First-principles data

- polar o-phase (Pca21) Hf₀.₅Zr₀.₅O₂ (111) film with 5 layers of metal ions and vacuum on both sides, polar axis c, Hf and Zr in alternate planes, with 4 H2O taken up on each face per 45 Å² cell: r²SCAN on r²SCAN+rVV10 geometries (remark: not checked against measurements; some molecules are loosely bound and turn easily; sensitive to the arrangement of H) vacuum level at the polarization's positive face minus that at its negative face -1.46 eV
- polar o-phase (Pca21) HfO₂ (111) film with 2 layers of metal ions and vacuum on both sides, polar axis c, with 4 H2O taken up on each face and 1 × (H⁺ taken off on the positive face and H⁺ added on the negative face) per 45 Å² cell: HSE06 on r²SCAN+rVV10 geometries (remark: not checked against measurements; some molecules are loosely bound and turn easily; sensitive to the arrangement of H) vacuum level at the polarization's positive face minus that at its negative face 1.06 eV, change in ionisation energy from the bare film (from the bulk band edge, mean of both faces) -1.70 eV